Computed values

| Crystal | Symmetry | Theory | Remark | net magnetization [Bohr magnetons per atom] |
|---|---|---|---|---|
| Ga3Sc2Y3O12 garnet | - | r2SCAN meta-GGA | - | 0.0 |
| ThHoSbO2 | #129 | r2SCAN meta-GGA | 4f moments left out | 0.0 |